Within DFT (r2SCAN), Ni_i in amorphous SnO₂ (in charge state +3, mean value across supercells) (remark: a learned potential made the glass; a saddle is unconfirmed) is found to have a Q_Bader(Ni) at the saddle point of the migration path of 1.33 e, a total magnetic moment at the transition state of migration of 1 μB, a nearest-neighbor distance of Ni at the transition state of migration of 1.81 Å and a saddle-point strain energy of the amorphous network during migration of 4.54 eV.